First-principles data

r2SCAN gives an O atom (bonded to 1 In, 1 Ga and 1 Zn; 3.18 Å from the defect) at an O vacancy holding two H (charge +2; as one H on metal and a hydroxyl; the missing O was bonded to 3 In and 1 Zn; nearest metals In at 2.1 Å, In at 2.1 Å, In at 2.6 Å, Zn at 2.7 Å and Ga at 3.2 Å) in melt-quenched amorphous InGaZnO4 (quench rate 3 K/ps) (remark: not checked against measurements; a learned potential made the glass; without the cell's charged background, about 0.2 eV higher per unit of positive charge; with the core hole its sign may differ) an initial-state O 1s binding-energy shift (relative to its element's mean in the defect-free film) of -0.15 eV and an initial-state O 1s binding-energy shift (relative to the same atom without the defect) of 0.00 eV.